Computed values

With optB88-vdW, we obtain for CoPt$_2$NiSi$_2$ (R3m) (biaxial ε$_∥$ = +1.5%, (0001) plane) a DOS near E$_F$ (about ±0.2 eV) of 0.369 states/eV per atom, an energy difference ΔE with respect to the unstrained lattice of 4.096 meV atom⁻¹ and a mean biaxial stress (tension positive) of 2.935 GPa.

Calculations on Pt$_3$Sb (P6$_3$/mmc) (constrained to the Rh$_3$Sb lattice) with r2SCAN+D3(BJ)+SOC yield a DOS near E$_F$ (about ±0.2 eV) of 0.614 states/eV per atom.